First-principles data

At the rev-vdW-DF2 level, a nanosheet of AgScP2S6 (P-31c, #163) (thickness 1 layer) shows a directionally averaged hole effective mass (harmonic mean) of 0.779 m_e.
At the PBEsol level, InSc2YN4 (R-3m, #166) shows an elastic constant C13 of 98.19 GPa, an elastic constant C33 of 369.1 GPa and an elastic constant C44 of 105.2 GPa.
At the PBEsol level, Bi substituting for Mo in MoTiTe4 (P-6m2, #187) (1 in every 4 substituted) shows a DOS near EF (about ±0.4 eV) of 0.680 states/eV per atom.
At the r2SCAN+rVV10 level, Pt4Se7Te (Cm, #8) (remark: doubtful: it relaxed to a cell whose proportions differ from the given one's by over 8%) shows a ΔHf of -0.44 eV atom⁻¹.